Simulation summary

bare NiAl (110) substrate, surface Al atom (bonded to 6 Ni and 4 Al, and to C of the adsorbate; level with the adsorbate-free surface's top heavy atom) beside reacted ZnMe2 (split into CH3Zn (on Al and Ni) and CH3 (on Al and Ni)), areal coverage of 1.08 per square nanometer by PBEsol ΔSCF on r2SCAN+rVV10 geometries (remark: its lab check passed, but had no case like this; its calibration, in a metal, may not carry over; other products may be lower) → binding energy of the Al 2p3/2 photoemission line (zero at the Fermi level, calibrated using one measured line) 72.74 eV
hydroxylated α-Al2O3(0001), with 15.3 bridging OH per nm², surface Al atom (bonded to 5 O; 1.3 Å below the adsorbate-free surface's top heavy atom) beside the adsorbed product of the step OH* + CF3COOH → O2CCF3* + H2O, coverage 0.73 per nm² by r2SCAN ΔSCF on r2SCAN+rVV10 geometries (remark: its lab check passed, but had no case like this; its calibration, in a metal, may not carry over; the product may have lower forms) → Al 2p3/2 core-level binding energy (CLBE, from the surface's pre-adsorption vacuum level, aligned to one measured peak) 77.92 eV
dried amorphous SiO2, with strained, exposed Si and 1.4 free OH per nm², Al atom (bonded to 2 C, and to O of the surface) of intact adsorbed AlMe3, coverage 0.69 per nm² by HSE06 ΔSCF on r2SCAN+rVV10 geometries (remark: its lab check passed, but had no case like this; one small patch, and a learned potential made the glass; the surface is metastable, as it has a lower form; partly dissociated, with a bond stretched by over 18%; its calibration, in a metal, may not carry over; at best metastable, as a reacted form is lower) → Al 2p3/2 core-level binding energy (CLBE, from the surface's pre-adsorption vacuum level, aligned to one measured peak) 80.24 eV
Ru(0001)-(2×2) with 0.25 ML of O in hcp sites, Al atom (bonded to 3 N, and to O of the surface) of intact adsorbed Al(NMe2)3, areal coverage of 0.99 per square nanometer by r2SCAN ΔSCF on r2SCAN+rVV10 geometries (remark: its lab check passed, but had no case like this; its calibration, in a metal, may not carry over) → binding energy of the Al 2p3/2 photoemission line (zero at the Fermi level, calibrated using one measured line) 73.02 eV
bare AlN(10-10), surface Al atom (bonded to 3 N, and to N of the adsorbate; level with the adsorbate-free surface's top heavy atom; one of 2 alike) beside reacted SiH(NMe2)3 (split into C4H13N2Si (on Al and N) and C2H6N (on Al)), coverage 1.08 per nm² by PBEsol ΔSCF on r2SCAN+rVV10 geometries (remark: its lab check passed, but had no case like this; its calibration, in a metal, may not carry over; other products may be lower) → Al 2p3/2 core-level binding energy (CLBE, from the surface's pre-adsorption vacuum level, aligned to one measured peak) 77.57 eV
bare RuAl (110) substrate, surface Al atom (bonded to 6 Ru and 3 Al, and to Ti of the adsorbate; 0.1 Å below the adsorbate-free surface's top heavy atom; one of 2 alike) beside reacted TiBr4 (split into Br3Ti (on Al and Ru) and Br (on Ru)), areal coverage of 1.00 per square nanometer by RPBE ΔSCF on r2SCAN+rVV10 geometries (remark: its lab check passed, but had no case like this; its calibration, in a metal, may not carry over; other products may be lower) → binding energy of the Al 2p3/2 photoemission line (zero at the Fermi level, calibrated using one measured line) 71.96 eV
adsorbate-free Al (111) facet, surface Al atom (bonded to 8 Al, and to O of the adsorbate; level with the adsorbate-free surface's top heavy atom; one of 2 alike) beside the adsorbed product of the step MoO2Cl2 → MoOCl2* + O*, areal coverage of 0.91 per square nanometer by r2SCAN ΔSCF on r2SCAN+rVV10 geometries (remark: its lab check passed, but had no case like this; the product may have lower forms) → binding energy of the Al 2p3/2 photoemission line (zero at the Fermi level, calibrated using one measured line) 73.09 eV, XPS chemical shift of Al 2p3/2 from the substrate component 0.44 eV, initial-state part of BE(Al 2p3/2) − BE(substrate Al 2p3/2) 0.34 eV, final-state term of ΔEB(Al 2p3/2) relative to the substrate peak 0.10 eV
adsorbate-free Ir (111) facet, Al atom (bonded to 2 C, and to 3 Ir of the surface) of intact adsorbed AlEt3, areal coverage of 0.98 per square nanometer by RPBE ΔSCF on r2SCAN+rVV10 geometries (remark: its lab check passed, but had no case like this; partly dissociated, with a bond stretched by over 18%; its calibration, in a metal, may not carry over) → binding energy of the Al 2p3/2 photoemission line (zero at the Fermi level, calibrated using one measured line) 72.86 eV